First-principles data

Task: estimate the PBEsol on r2SCAN+rVV10 geometries result for rocksalt CaO with 8 Ca replaced by Be in a supercell of 16 formula units (one quasi-random cell, stress-free, space group P1, pseudocubic axes a ≤ b ≤ c) (remark: not checked against measurements; the rock-salt cell is probably only metastable; the rock-salt cell is partly reconstructed).
Answer: average BEC of Be along a 1.60 e, ⟨Z*bb⟩ of Be 1.58 e, mean Be Born charge Z* parallel to the c axis 1.84 e, average BEC of Ca along a 2.29 e, ⟨Z*bb⟩ of Ca 2.31 e and mean Ca Born charge Z* parallel to the c axis 2.35 e